Simulation summary

formula & space group & system & functional & substitution energy [eV] \\
\hline
wurtzite-stannite Cu2ZnGeS4 & Pmn21 & V substituting for Zn, 1 in 4 & PET-OMat-S (machine-learned potential) & 0.71 \\